{"formula": "strontium molybdenum trioxide", "sg": "P2₁/m", "xc": "r2SCAN+U", "density [g/cm3]": 5.99, "energy above the convex hull of competing phases [meV/atom]": -34, "experiment": "SrMoO3 (cubic perovskite, Pm-3m): density 6.127 g/cm³ (theoretical density)"}
{"formula": "Nb2W5Co6", "sg": "R3m", "xc": "r2SCAN", "density [g/cm3]": 14.00, "energy above the convex hull of competing phases [meV/atom]": 72, "atomisation energy per atom [eV/atom]": 6.20, "DOS at the Fermi level [per eV per atom]": 0.70}
{"formula": "Co3SeS5", "sg": "Pmn21", "xc": "r2SCAN", "density [g/cm3]": 5.15, "energy above the convex hull of competing phases [meV/atom]": 20, "atomisation energy per atom [eV/atom]": 3.92, "DOS at the Fermi level [per eV per atom]": 0.33}
{"formula": "BiCoO(AsO₄)", "sg": "P1̄", "xc": "r2SCAN+U", "density [g/cm3]": 6.56, "energy above the convex hull of competing phases [meV/atom]": -27}
{"formula": "VMnGe", "sg": "P6̄2m", "xc": "r2SCAN", "density [g/cm3]": 6.86, "energy above the convex hull of competing phases [meV/atom]": 29, "atomisation energy per atom [eV/atom]": 4.20, "DOS at the Fermi level [per eV per atom]": 0.43}
{"formula": "caesium hydride", "sg": "I4/mcm", "xc": "r2SCAN", "density [g/cm3]": 2.52, "energy above the convex hull of competing phases [meV/atom]": 53, "atomisation energy per atom [eV/atom]": 1.72, "experiment": "CsH (Fm-3m): cohesive energy 82.7 kcal/mol (298 K); CsH (rock salt, Fm-3m): density 3.42 g/cm³ (direct determination)"}
{"formula": "SrCu₂ThS₄", "sg": "Pc", "xc": "r2SCAN", "density [g/cm3]": 5.83, "energy above the convex hull of competing phases [meV/atom]": 23, "atomisation energy per atom [eV/atom]": 4.98}
{"formula": "MgNi(OH)6", "sg": "P1", "xc": "r2SCAN+rVV10", "density [g/cm3]": 3.21, "energy above the convex hull of competing phases [meV/atom]": 21, "atomisation energy per atom [eV/atom]": 4.03}
{"formula": "LiYSn", "sg": "P63mc", "xc": "r2SCAN", "density [g/cm3]": 5.11, "atomisation energy per atom [eV/atom]": 3.75, "DOS at the Fermi level [per eV per atom]": 0.182}
{"formula": "ZrNi4Sn", "sg": "F-43m", "xc": "r2SCAN", "density [g/cm3]": 9.11, "atomisation energy per atom [eV/atom]": 4.95, "DOS at the Fermi level [per eV per atom]": 0.826}
{"formula": "TiV₂C₃", "sg": "I4/mmm", "xc": "r2SCAN", "density [g/cm3]": 5.54, "energy above the convex hull of competing phases [meV/atom]": 63, "atomisation energy per atom [eV/atom]": 6.81, "DOS at the Fermi level [per eV per atom]": 0.47}
{"formula": "Ti₃NbSn₂B₄", "sg": "P6̄m2", "xc": "PBE", "density [g/cm3]": 6.53, "energy above the convex hull of competing phases [meV/atom]": 28, "atomisation energy per atom [eV/atom]": 6.14, "DOS at the Fermi level [per eV per atom]": 0.45}
{"formula": "Na₇Fe₃O₁₀", "sg": "C2/m", "xc": "r2SCAN+U", "density [g/cm3]": 3.71}
{"formula": "RbInBr₂", "sg": "Pnma", "xc": "r2SCAN+rVV10", "density [g/cm3]": 4.27, "energy above the convex hull of competing phases [meV/atom]": 32, "atomisation energy per atom [eV/atom]": 2.95}
{"formula": "Cu₂Ni₆O₇(OH)₂", "sg": "C2/m", "xc": "r2SCAN+rVV10", "density [g/cm3]": 6.29, "energy above the convex hull of competing phases [meV/atom]": 24, "atomisation energy per atom [eV/atom]": 4.66}
{"formula": "phosphoryl nitride", "sg": "R32", "xc": "PBE", "density [g/cm3]": 2.27, "atomisation energy per atom [eV/atom]": 5.03}